Simulation summary

When the gas-phase reaction WCl5 + SiH(NH2)3 → WHCl4 + SiCl(NH2)3 (second reactant: a molecular model of a hydride on nitride; surface modeled: silicon nitride) is calculated with ωB97M-V//ωB97X-D3(BJ) (remark: another of the model's groups binds in the highest saddle, which may lie too low), the Eckart transmission coefficient for the highest-energy transition state at 100 °C is 1, the Eckart transmission coefficient for the highest-energy transition state at 200 °C is 1, the Eckart transmission coefficient for the highest-energy transition state at 300 °C is 1 and the Eckart transmission coefficient for the highest-energy transition state at 400 °C is 1. When the PtCl(CO)2 + CH3Cl abstraction channel of the gas-phase PtCl2(CO)2 + CH3 reaction is calculated with ωB97M-V//ωB97X-D3(BJ), the Eckart transmission coefficient for the highest-energy transition state at 100 °C is 1.2, the Eckart transmission coefficient for the highest-energy transition state at 200 °C is 1.1, the Eckart transmission coefficient for the highest-energy transition state at 300 °C is 1.1 and the Eckart transmission coefficient for the highest-energy transition state at 400 °C is 1.1. When the gas-phase reaction CH3CH2SH + cyclo[OSiH2OSiH2OSiH2OSiH2] → CH3CH2SSiH2OSiH2OSiH2OSiH2OH (second reactant: a molecular model of a siloxane ring of four Si; surface modeled: silica) is calculated with ωB97M-V//ωB97X-D3(BJ), the Eckart transmission coefficient for the highest-energy transition state at 100 °C is 1.2, the Eckart transmission coefficient for the highest-energy transition state at 200 °C is 1.1, the Eckart transmission coefficient for the highest-energy transition state at 300 °C is 1.1 and the Eckart transmission coefficient for the highest-energy transition state at 400 °C is 1.1. We ran ωB97M-V//ωB97X-D3(BJ) on the homogeneous gas-phase protolytic reaction between MoO2Cl2 and CH3OH producing MoO2(CH3O)Cl and HCl and found that its Eckart transmission coefficient for the highest-energy transition state at 100 °C is 1.4, its Eckart transmission coefficient for the highest-energy transition state at 200 °C is 1.2, its Eckart transmission coefficient for the highest-energy transition state at 300 °C is 1.2 and its Eckart transmission coefficient for the highest-energy transition state at 400 °C is 1.1.